Computed values

| Formula | Case | Theory | Remark | Vertical level above valence band of amorphous InGa3Zn2O8 (charge +2 to +1) [eV] | Relaxation energy after the vertical transition (charge +2 to +1) [eV] | Mass-weighted displacement ΔQ between the charge states (+2/+1) [amu^½ Å] |
|---|---|---|---|---|---|---|
| N_O defect near the interface between amorphous Al2O3 and the amorphous InGa3Zn2O8 beneath it | distance to interface 1 = 5.2 Å, in a-Al2O3, Al coordination number 4 | HSE06 | one site in one model; a metastable level; includes a wider rearrangement of the stack; not converged with the cell's size; this method missed its lab check; includes rebonding | 3.65 | 1.98 | 11.0 |